Simulation summary

crystal & symmetry & method & result & experiment \\
\hline
As2O3 & Cmc21 & r²SCAN & density ρ 3.72 g/cm³; crystal binding energy relative to isolated atoms 4.08 eV per atom & As2O3 (phase not stated): cohesive energy 4.16 eV per atom (heats of formation); As2O3 (phase not stated): density 3.865 g/cm³ (289 K, specific gravity 60/60 F) \\
B2 LiMg & - & PBEsol & density ρ 1.30 g/cm³; D(E$_{F}$) 0.42 per eV per atom & - \\
Ba2Pa2O7 & Fd-3m & r²SCAN & density ρ 7.22 g/cm³; decomposition energy (negative if stable) 48 meV atom⁻¹; crystal binding energy relative to isolated atoms 6.98 eV per atom & - \\
Ba$_{2}$Rh & Fm$\bar{3}$m, #225 & PBE & density ρ 5.79 g/cm³; decomposition energy (negative if stable) -38 meV atom⁻¹; crystal binding energy relative to isolated atoms 3.30 eV per atom; D(E$_{F}$) 1.03 per eV per atom & - \\
CuTaTc$_{2}$S$_{4}$ & P$\bar{1}$, #2 & r²SCAN & density ρ 6.89 g/cm³; decomposition energy (negative if stable) 15 meV atom⁻¹; crystal binding energy relative to isolated atoms 5.32 eV per atom & - \\
BaGa$_{2}$GeSe$_{6}$ & P1, #1 & r²SCAN+rVV10 & density ρ 5.15 g/cm³; decomposition energy (negative if stable) -6 meV atom⁻¹; crystal binding energy relative to isolated atoms 3.84 eV per atom & BaGa2GeSe6 (trigonal, R3): density 5.201 g/cm³ (calculated from lattice parameters, X-ray) \\
Zr$_{3}$Nb$_{2}$Si$_{3}$B & P6$_{3}$/mcm, #193 & r²SCAN & density ρ 6.28 g/cm³; crystal binding energy relative to isolated atoms 6.46 eV per atom; D(E$_{F}$) 0.292 per eV per atom & - \\
CdO4S & I41/a & r²SCAN & density ρ 5.17 g/cm³; crystal binding energy relative to isolated atoms 4.05 eV per atom & CdO4S (Pmn21): density 4.691 g/cm³ (given as specific gravity) \\